* Ba3MgNb2O9(10-12) [P-3m1]/MoS2(0001) [R3m] stack, fit 2: r²SCAN+rVV10 work of separation W_sep 0.395 J/m², shortest interfacial contact distance 2.77 Å, interfacial dipole shift -0.223 eV
* FeAl6(111) [Cmcm]/OsSi(110) [P2_13] stack: r²SCAN+rVV10 shortest interfacial contact distance 2.31 Å, interfacial dipole shift -1.03 eV